Formula	Symmetry	System	Method	Remark	Result
surface reaction HCOOH* → HCO* + OH* on Rh(211) precovered with 1.7 (Cp)/nm²	-	A = 1.78 nm²	optB88-vdW//rev-vdW-DF2	the same calculation in rev-vdW-DF2 missed its lab check on clean surfaces' barriers; the search may have missed a lower arrangement of the layer	Ea from the adsorbed reactant 0.61 eV; reverse Ea relative to isolated adsorbed products 1.15 eV
amorphous In-Zn mixed oxide with a molar In-to-Zn ratio of 1:3	-	Zn atom (bonded to 4 O at 1.92 to 2.00 Å) (the higher in coupling of 2 such), quenched, defect-free, sample ID 7	LAK on r2SCAN geometries	such values missed their lab check; a learned potential made the glass	⁶⁷Zn NMR quadrupolar coupling parameter C_Q 17.2 MHz
TiB2	P6/mmm	F trapped at a vacancy of Ti	RPBE on rescaled r2SCAN geometries	not checked against measurements	log10 of the vacancy concentration per host atom required to trap 50% of the F at 100 °C -42.9; log10 of the vacancy concentration per host atom required to trap 50% of the F at 400 °C -24.3; log10 of the vacancy concentration per host atom required to trap 50% of the F at 800 °C -15.8
gaseous Cu(dmae)2⁻	-	singlet, rearranged, anion of: bis(2-dimethylaminoethoxo)copper	ωB97X-D3(BJ)	-	zero-point energy 7.808 eV
Al1 N1	-	substitutional Zr impurity at the Al site neighboring a substitutional Y impurity at the Al site, charge -1, spin 1, about Cs symmetry, nucleus: Al with 4 N at 1.83 to 1.90 Å, 3.2 Å from the atom with the most spin, mean of 2 alike	PBEsol on HSE06 geometries	sensitive to the k-mesh; the sign means little, as η is near 1	quadrupole coupling constant CQ(²⁷Al) -2.94 MHz
α-Al2O3	R-3c	Ca on Al's site, charge +2, spin 3/2, about C3 symmetry, nucleus: Al with 6 O at 1.82 to 1.99 Å, 3.25 Å from the atom with the most spin, mean of 3 alike	DD-PBE0 on HSE06 geometries	the ground state is unsure	quadrupole coupling constant CQ(²⁷Al) 2.74 MHz; site spin magnetisation (Voronoi-cell integration) -0.002 electrons
H_i defect in amorphous Ga-Zn oxide, cation ratio Ga:Zn = 2:1	-	model 1 (168 atoms/cell)	r2SCAN + transition-state theory	a learned potential made the glass; the activation energy is too high, to judge by measurements	log10 D (cm²/s) at 100 °C, q = +1 -15.7; log10 D (cm²/s) at 200 °C, q = +1 -12.7
H-terminated 4H-SiC(000-1) (one H per surface C atom)	-	etch step (*Si)3CH + NF2(g) → (*Si)3C• + NHF2(g) (NF2• taking H), in-plane cell area of 0.98 nm²	r2SCAN+rVV10	on the hexagonally stacked one of this polytype's two terraces	calculated E_gap (thin slab, incl. surface states, before reaction) 2.93 eV; calculated Eg of the thin slab at the TS, surface states included 0.59 eV; calculated E_LUMO − E_HOMO of the reacted thin slab (surface states counted, any gas product removed) 1.19 eV
reaction Zr(CH3CH(CH2)CH3)Cl3* + H* → ZrCl3* + CH3CH(CH3)CH3* on Al-terminated D023-ZrAl3(110)	-	-	r2SCAN+rVV10//rev-vdW-DF2	this method puts whole depositions too far uphill	reaction energy with each species adsorbed separately 0.31 eV
HfSiO4	I41/amd	Fe on Hf's site, charge -2, spin 2, about D2d symmetry, nucleus: Si with 4 O at 1.60 to 1.64 Å, 2.99 Å from the atom with the most spin, mean of 2 alike	r2SCAN on HSE06 geometries	the isotropic part lacks core polarization	²⁹Si isotropic hyperfine coupling constant 0.46 MHz; ²⁹Si anisotropic HFCC A_aniso (A∥ = A_iso + 2A_aniso) -0.56 MHz
initially clean cubic TaN(100) after adsorption of 5.2 O atoms per nm²	-	removal of one surface atom as NO(g), cell area 0.77 nm²	rev-vdW-DF2//r2SCAN+rVV10	not checked against measurements; a rebuilt layer, which a real surface needn't reach; an upper bound; r2SCAN+rVV10's magnetism here may be an artefact; the starting surface has a lower form	removal energy of the most easily removed site found, with surface species providing any ligands 8.35 eV
shorted capacitor of tetragonal (P42/nmc) Hf0.5Zr0.5O2 (100) between O-ended RuO2(100) electrodes	-	8 cation planes thick, ordered alloy, clamped to the polar phase's lattice, pseudocubic indices, fourfold axis in the plane along the polar phase's long axis, rutile RuO2 strained to fit the film, abrupt single-domain model	PBEsol on r2SCAN+rVV10 geometries	not checked against measurements; an electrode reconstructed	abs(Ez) in the film 0.3 MV/cm